Computed values

Calculations on monolayer SnSe in the SnS structure (uniform polarization reversal at fixed lattice, at the transition state) with r²SCAN+rVV10 (remark: not checked against measurements) yield a shortest Sn-Se distance (Sn with 5 neighbors) of 2.68 Å and a longest Sn-Se distance (Sn with 5 neighbors) of 3.28 Å.